Computed values

1. amorphous In-Ga mixed oxide with a molar In-to-Ga ratio of 1:1, O atom (bonded to 2 In and 1 Ga; 2.49 Å from the defect) at an O vacancy holding one H (charge +1; as H on metal; the missing O was bonded to 2 In and 2 Ga; nearest metals In at 2.2 Å, Ga at 2.4 Å, Ga at 2.4 Å, In at 2.8 Å and Ga at 3.4 Å): r2SCAN (remark: not checked against measurements; a learned potential made the glass; without the cell's charged background, about 0.2 eV higher per unit of positive charge; with the core hole its sign may differ) initial-state O 1s binding-energy shift (relative to its element's mean in the defect-free film) 0.28 eV, initial-state O 1s binding-energy shift (relative to the same atom without the defect) 0.13 eV
2. amorphous In-Ga mixed oxide with a molar In-to-Ga ratio of 1:5, O atom (bonded to 3 Ga; 3.79 Å from the defect) at an O vacancy (charge 0; the missing O was bonded to 3 Ga; nearest metals Ga at 1.5 Å, Ga at 1.8 Å, Ga at 2.1 Å, Ga at 3.2 Å and Ga at 3.5 Å): r2SCAN (remark: not checked against measurements; a learned potential made the glass; with the core hole its sign may differ) initial-state O 1s binding-energy shift (relative to its element's mean in the defect-free film) -0.17 eV, initial-state O 1s binding-energy shift (relative to the same atom without the defect) -0.23 eV
3. amorphous oxide with a metal composition of In:Ga:Zn = 5:1:3, O atom (bonded to 3 In and 1 Zn; 3.34 Å from the defect) at an O vacancy (charge 0; the missing O was bonded to 2 In and 1 Zn; nearest metals In at 1.4 Å, In at 2.1 Å, Zn at 2.2 Å, In at 3.2 Å and Zn at 3.3 Å): r2SCAN (remark: not checked against measurements; a learned potential made the glass; with the core hole its sign may differ) initial-state O 1s binding-energy shift (relative to its element's mean in the defect-free film) -0.16 eV, initial-state O 1s binding-energy shift (relative to the same atom without the defect) -0.02 eV
4. amorphous-phase InGaZnO4, O atom (bonded to 3 Ga; 3.29 Å from the defect) at an O vacancy (charge 0; the missing O was bonded to 1 In, 2 Ga and 1 Zn; nearest metals Ga at 1.5 Å, Ga at 1.7 Å, Zn at 2.2 Å, In at 2.4 Å and Ga at 3.5 Å): r2SCAN (remark: not checked against measurements; a learned potential made the glass; with the core hole its sign may differ) initial-state O 1s binding-energy shift (relative to its element's mean in the defect-free film) 0.36 eV, initial-state O 1s binding-energy shift (relative to the same atom without the defect) -0.10 eV
5. amorphous oxide with a metal composition of In:Ga:Zn = 1:2:1, O atom (bonded to 1 In and 2 Ga; 2.69 Å from the defect) at interstitial H (charge -1; as a hydroxyl; nearest metals Ga at 2.3 Å, Zn at 2.3 Å, In at 2.6 Å, Ga at 2.8 Å and Ga at 3.0 Å): r2SCAN (remark: not checked against measurements; a learned potential made the glass; it may ionize in a larger cell; metals trap two of the electrons, and in HSE06 such forms are almost never as stable as charge +1; without the cell's charged background, about 0.2 eV higher per unit of positive charge; with the core hole its sign may differ) initial-state O 1s binding-energy shift (relative to its element's mean in the defect-free film) -0.06 eV, initial-state O 1s binding-energy shift (relative to the same atom without the defect) 0.11 eV
6. amorphous-phase Ga2O3, O atom (bonded to 3 Ga; 3.82 Å from the defect) at interstitial H (charge +1; as a hydroxyl; nearest metals Ga at 2.3 Å, Ga at 2.4 Å, Ga at 2.5 Å, Ga at 2.7 Å and Ga at 3.1 Å): r2SCAN (remark: not checked against measurements; a learned potential made the glass; without the cell's charged background, about 0.2 eV higher per unit of positive charge; with the core hole its sign may differ) initial-state O 1s binding-energy shift (relative to its element's mean in the defect-free film) -0.19 eV, initial-state O 1s binding-energy shift (relative to the same atom without the defect) 0.06 eV
7. amorphous In-Ga mixed oxide with a molar In-to-Ga ratio of 3:1, O atom (bonded to 1 In and 2 Ga; 2.80 Å from the defect) at an O vacancy holding one H (charge +1; as H on metal; the missing O was bonded to 1 In and 2 Ga; nearest metals Ga at 1.7 Å, In at 2.2 Å, Ga at 2.4 Å, Ga at 2.7 Å and Ga at 3.5 Å): r2SCAN (remark: not checked against measurements; a learned potential made the glass; without the cell's charged background, about 0.2 eV higher per unit of positive charge; with the core hole its sign may differ) initial-state O 1s binding-energy shift (relative to its element's mean in the defect-free film) 0.36 eV, initial-state O 1s binding-energy shift (relative to the same atom without the defect) 0.24 eV
8. amorphous-phase In2O3, O atom (bonded to 4 In; 3.56 Å from the defect) at an O vacancy (charge +2; the missing O was bonded to 3 In; nearest metals In at 2.5 Å, In at 2.7 Å, In at 2.8 Å, In at 2.9 Å and In at 3.6 Å): r2SCAN (remark: not checked against measurements; a learned potential made the glass; without the cell's charged background, about 0.2 eV higher per unit of positive charge; with the core hole its sign may differ) initial-state O 1s binding-energy shift (relative to its element's mean in the defect-free film) 0.45 eV, initial-state O 1s binding-energy shift (relative to the same atom without the defect) 0.14 eV
9. amorphous oxide with a metal composition of In:Ga:Zn = 1:1:2, O atom (bonded to 2 In and 2 Zn; to 2 In and 1 Zn without the defect; 3.15 Å from the defect) at an O vacancy holding one H (charge -1; as H on metal; the missing O was bonded to 2 In and 2 Zn; nearest metals In at 1.7 Å, Zn at 1.9 Å, Zn at 2.0 Å, Zn at 2.6 Å and Zn at 3.3 Å): r2SCAN (remark: not checked against measurements; a learned potential made the glass; it may ionize in a larger cell; metals trap two of the electrons, and in HSE06 such forms are almost never as stable as charge +1; includes a lasting rearrangement of the glass; without the cell's charged background, about 0.2 eV higher per unit of positive charge; with the core hole its sign may differ) initial-state O 1s binding-energy shift (relative to its element's mean in the defect-free film) -0.10 eV, initial-state O 1s binding-energy shift (relative to the same atom without the defect) 0.52 eV
10. amorphous Ga-Zn mixed oxide with a molar Ga-to-Zn ratio of 1:1, O atom (bonded to 2 Ga and 1 Zn; 3.09 Å from the defect) at an O vacancy (charge 0; the missing O was bonded to 2 Ga and 1 Zn; nearest metals Zn at 1.6 Å, Ga at 1.6 Å, Ga at 2.7 Å, Zn at 3.7 Å and Ga at 3.7 Å): r2SCAN (remark: not checked against measurements; a learned potential made the glass; with the core hole its sign may differ) initial-state O 1s binding-energy shift (relative to its element's mean in the defect-free film) 0.16 eV, initial-state O 1s binding-energy shift (relative to the same atom without the defect) 0.05 eV
11. amorphous oxide with a metal composition of In:Ga:Zn = 3:1:1, O atom (bonded to 2 In and 2 Zn; 2.86 Å from the defect) at an O vacancy holding one H (charge +1; as H on metal; the missing O was bonded to 3 In; nearest metals In at 2.0 Å, In at 2.1 Å, In at 2.2 Å, In at 3.2 Å and Ga at 3.6 Å): r2SCAN (remark: not checked against measurements; a learned potential made the glass; without the cell's charged background, about 0.2 eV higher per unit of positive charge; with the core hole its sign may differ) initial-state O 1s binding-energy shift (relative to its element's mean in the defect-free film) -0.11 eV, initial-state O 1s binding-energy shift (relative to the same atom without the defect) 0.14 eV
12. amorphous In-Ga-Zn oxide (In:Ga:Zn = 1:1:4), O atom (bonded to 1 Ga and 3 Zn; to 1 In, 1 Ga and 2 Zn without the defect; 3.53 Å from the defect) at interstitial H (charge +1; as a hydroxyl; nearest metals Zn at 2.3 Å, Zn at 2.4 Å, Zn at 2.4 Å, Zn at 2.6 Å and Zn at 2.7 Å): r2SCAN (remark: not checked against measurements; a learned potential made the glass; includes a lasting rearrangement of the glass; without the cell's charged background, about 0.2 eV higher per unit of positive charge; with the core hole its sign may differ) initial-state O 1s binding-energy shift (relative to its element's mean in the defect-free film) -0.49 eV, initial-state O 1s binding-energy shift (relative to the same atom without the defect) -0.25 eV
13. amorphous oxide with a metal composition of In:Ga:Zn = 2:1:1, O atom (bonded to 3 In and 1 Zn; 3.22 Å from the defect) at an O vacancy (charge 0; the missing O was bonded to 1 In and 2 Ga; nearest metals Ga at 1.6 Å, Ga at 1.6 Å, In at 2.1 Å, Zn at 3.2 Å and In at 3.2 Å): r2SCAN (remark: not checked against measurements; a learned potential made the glass; with the core hole its sign may differ) initial-state O 1s binding-energy shift (relative to its element's mean in the defect-free film) 0.18 eV, initial-state O 1s binding-energy shift (relative to the same atom without the defect) 0.04 eV
14. amorphous In-Ga-Zn oxide (In:Ga:Zn = 5:1:6), O atom (bonded to 1 In and 3 Zn; 2.54 Å from the defect) at interstitial H (charge -1; as H on metal; nearest metals In at 1.9 Å, Zn at 1.9 Å, Zn at 2.4 Å, In at 2.5 Å and Ga at 3.2 Å): r2SCAN (remark: not checked against measurements; a learned potential made the glass; usually not the lowest form at this charge; without the cell's charged background, about 0.2 eV higher per unit of positive charge; with the core hole its sign may differ) initial-state O 1s binding-energy shift (relative to its element's mean in the defect-free film) -0.44 eV, initial-state O 1s binding-energy shift (relative to the same atom without the defect) -0.38 eV
15. amorphous In-Zn mixed oxide with a molar In-to-Zn ratio of 1:1, O atom (bonded to 3 In and 1 Zn; 2.51 Å from the defect) at interstitial H (charge -1; as a hydroxyl; nearest metals In at 2.6 Å, In at 2.6 Å, Zn at 2.7 Å, In at 2.7 Å and In at 2.9 Å): r2SCAN (remark: not checked against measurements; a learned potential made the glass; it may ionize in a larger cell; metals trap two of the electrons, and in HSE06 such forms are almost never as stable as charge +1; without the cell's charged background, about 0.2 eV higher per unit of positive charge; with the core hole its sign may differ) initial-state O 1s binding-energy shift (relative to its element's mean in the defect-free film) -0.17 eV, initial-state O 1s binding-energy shift (relative to the same atom without the defect) -0.10 eV
16. amorphous oxide with a metal composition of In:Ga:Zn = 10:1:1, O atom (bonded to 4 In; 2.93 Å from the defect) at interstitial H (charge +1; as a hydroxyl; nearest metals In at 2.5 Å, In at 2.6 Å, In at 2.6 Å, In at 2.9 Å and In at 3.1 Å): r2SCAN (remark: not checked against measurements; a learned potential made the glass; without the cell's charged background, about 0.2 eV higher per unit of positive charge; with the core hole its sign may differ) initial-state O 1s binding-energy shift (relative to its element's mean in the defect-free film) 0.34 eV, initial-state O 1s binding-energy shift (relative to the same atom without the defect) -0.08 eV
17. amorphous oxide with a metal composition of In:Ga:Zn = 2:2:1, O atom (bonded to 2 In and 1 Ga; 3.18 Å from the defect) at interstitial H (charge +1; as a hydroxyl; nearest metals Zn at 2.4 Å, Zn at 2.4 Å, In at 2.7 Å, In at 3.4 Å and Ga at 3.5 Å): r2SCAN (remark: not checked against measurements; a learned potential made the glass; without the cell's charged background, about 0.2 eV higher per unit of positive charge; with the core hole its sign may differ) initial-state O 1s binding-energy shift (relative to its element's mean in the defect-free film) -0.46 eV, initial-state O 1s binding-energy shift (relative to the same atom without the defect) 0.03 eV
18. amorphous In-Zn oxide (In:Zn = 1:5), O atom (bonded to 1 In and 3 Zn; 3.83 Å from the defect) at interstitial H (charge +1; as a hydroxyl; nearest metals Zn at 2.4 Å, Zn at 2.5 Å, Zn at 2.5 Å, Zn at 2.6 Å and Zn at 2.7 Å): r2SCAN (remark: not checked against measurements; a learned potential made the glass; includes a lasting rearrangement of the glass; without the cell's charged background, about 0.2 eV higher per unit of positive charge; with the core hole its sign may differ) initial-state O 1s binding-energy shift (relative to its element's mean in the defect-free film) 0.21 eV, initial-state O 1s binding-energy shift (relative to the same atom without the defect) 0.07 eV
19. amorphous In-Ga-Zn oxide (In:Ga:Zn = 2:3:1), O atom (bonded to 1 In and 2 Ga; 3.55 Å from the defect) at interstitial H (charge -1; as H on metal; nearest metals In at 1.8 Å, Ga at 1.8 Å, Zn at 2.8 Å, Ga at 3.0 Å and In at 3.1 Å): r2SCAN (remark: not checked against measurements; a learned potential made the glass; usually not the lowest form at this charge; without the cell's charged background, about 0.2 eV higher per unit of positive charge; with the core hole its sign may differ) initial-state O 1s binding-energy shift (relative to its element's mean in the defect-free film) 0.19 eV, initial-state O 1s binding-energy shift (relative to the same atom without the defect) 0.02 eV
20. amorphous In-Ga oxide (In:Ga = 2:1), O atom (neighbours Ga at 1.92 Å (which has 4 O), Ga at 2.02 Å (4 O), In at 2.32 Å (6 O), In at 2.41 Å (7 O); 2.63 Å from the defect) at an O vacancy holding one H (charge +1; as H on metal; the missing O was bonded to 1 In and 2 Ga; nearest metals Ga at 2.1 Å, Ga at 2.5 Å, In at 3.1 Å, Ga at 3.2 Å and Ga at 3.6 Å): r2SCAN (remark: not checked against measurements; a learned potential made the glass; without the cell's charged background, about 0.2 eV higher per unit of positive charge; with the core hole its sign may differ) initial-state O 1s binding-energy shift (relative to its element's mean in the defect-free film) 0.35 eV, initial-state O 1s binding-energy shift (relative to the same atom without the defect) 1.19 eV
21. amorphous oxide with a metal composition of In:Ga:Zn = 4:1:1, O atom (bonded to 3 In; 2.35 Å from the defect) at an O vacancy holding two H (charge 0; as two H on metals; the missing O was bonded to 4 In; nearest metals In at 2.2 Å, In at 2.2 Å, In at 2.2 Å, In at 2.3 Å and In at 3.7 Å): r2SCAN (remark: not checked against measurements; a learned potential made the glass; includes a lasting rearrangement of the glass; with the core hole its sign may differ) initial-state O 1s binding-energy shift (relative to its element's mean in the defect-free film) -0.26 eV, initial-state O 1s binding-energy shift (relative to the same atom without the defect) 0.20 eV
22. amorphous oxide with a metal composition of In:Ga:Zn = 3:2:1, O atom (bonded to 2 Ga; 3.74 Å from the defect) at an O vacancy holding two H (charge +2; as one H on metal and a hydroxyl; the missing O was bonded to 2 In, 1 Ga and 1 Zn; nearest metals Ga at 1.9 Å, Zn at 2.4 Å, In at 2.7 Å, In at 3.0 Å and In at 3.7 Å): r2SCAN (remark: not checked against measurements; a learned potential made the glass; without the cell's charged background, about 0.2 eV higher per unit of positive charge; with the core hole its sign may differ) initial-state O 1s binding-energy shift (relative to its element's mean in the defect-free film) 0.16 eV, initial-state O 1s binding-energy shift (relative to the same atom without the defect) 0.17 eV
23. amorphous oxide with a metal composition of In:Ga:Zn = 1:3:6, O atom (bonded to 1 In, 2 Ga and 1 Zn; 2.91 Å from the defect) at an O vacancy (charge +2; the missing O was bonded to 1 In and 2 Zn; nearest metals In at 2.1 Å, Zn at 2.3 Å, Zn at 3.0 Å, Ga at 3.3 Å and Zn at 3.4 Å): r2SCAN (remark: not checked against measurements; a learned potential made the glass; without the cell's charged background, about 0.2 eV higher per unit of positive charge; with the core hole its sign may differ) initial-state O 1s binding-energy shift (relative to its element's mean in the defect-free film) 0.87 eV, initial-state O 1s binding-energy shift (relative to the same atom without the defect) 0.25 eV
24. amorphous In-Zn mixed oxide with a molar In-to-Zn ratio of 2:1, O atom (bonded to 3 In; 3.85 Å from the defect) at an O vacancy (charge 0; the missing O was bonded to 3 In; nearest metals In at 1.4 Å, In at 2.1 Å, In at 2.4 Å, In at 3.3 Å and In at 3.3 Å): r2SCAN (remark: not checked against measurements; a learned potential made the glass; with the core hole its sign may differ) initial-state O 1s binding-energy shift (relative to its element's mean in the defect-free film) -0.20 eV, initial-state O 1s binding-energy shift (relative to the same atom without the defect) -0.06 eV
25. amorphous In-Ga-Zn oxide (In:Ga:Zn = 1:3:2), O atom (bonded to 2 Ga and 1 Zn; 3.09 Å from the defect) at an O vacancy holding one H (charge -1; as H on metal; the missing O was bonded to 1 Ga and 3 Zn; nearest metals Ga at 1.6 Å, Zn at 1.6 Å, Ga at 2.0 Å, Ga at 3.2 Å and Ga at 3.3 Å): r2SCAN (remark: not checked against measurements; a learned potential made the glass; it may ionize in a larger cell; metals trap two of the electrons, and in HSE06 such forms are almost never as stable as charge +1; without the cell's charged background, about 0.2 eV higher per unit of positive charge; with the core hole its sign may differ) initial-state O 1s binding-energy shift (relative to its element's mean in the defect-free film) -0.39 eV, initial-state O 1s binding-energy shift (relative to the same atom without the defect) -0.27 eV
26. amorphous oxide with a metal composition of In:Ga:Zn = 2:1:3, O atom (bonded to 2 In and 1 Zn; 3.17 Å from the defect) at an O vacancy (charge +2; the missing O was bonded to 2 In and 2 Zn; nearest metals Zn at 2.5 Å, Zn at 2.5 Å, In at 2.5 Å, In at 3.0 Å and Zn at 3.1 Å): r2SCAN (remark: not checked against measurements; a learned potential made the glass; without the cell's charged background, about 0.2 eV higher per unit of positive charge; with the core hole its sign may differ) initial-state O 1s binding-energy shift (relative to its element's mean in the defect-free film) -0.29 eV, initial-state O 1s binding-energy shift (relative to the same atom without the defect) -0.12 eV
27. amorphous In-Ga-Zn oxide (In:Ga:Zn = 2:1:2), O atom (bonded to 2 In, 1 Ga and 1 Zn; 3.01 Å from the defect) at an O vacancy holding two H (charge +2; as one H on metal and a hydroxyl; the missing O was bonded to 3 In and 1 Ga; nearest metals Ga at 1.8 Å, In at 2.3 Å, In at 2.5 Å, In at 2.5 Å and Ga at 3.6 Å): r2SCAN (remark: not checked against measurements; a learned potential made the glass; without the cell's charged background, about 0.2 eV higher per unit of positive charge; with the core hole its sign may differ) initial-state O 1s binding-energy shift (relative to its element's mean in the defect-free film) 0.50 eV, initial-state O 1s binding-energy shift (relative to the same atom without the defect) 0.09 eV